Simulation summary

a bilayer of α-In2Se3 (fourfold side down) on α-In2Se3 (fourfold side up) in AcBbA AcCbA stacking, sites lettered from the bottom, anions in capitals by rev-vdW-DF2 (remark: not checked against measurements; sensitive to the choice of valence shells) -> energy relative to AcBbA BaAcB stacking 88.02 meV per unit cell, interlayer gap Δz between the interfacial atomic planes 3.823 Å